Calculated properties

PBEsol gives a-Co35Mo65 (melt-quench structure, spins initialised parallel) (remark: a learned potential made the glass) a minimum Co–Co pair distance r_min of 2.22 Å, a shortest Co–Mo distance of 2.26 Å and a minimum Mo–Mo pair distance r_min of 2.36 Å.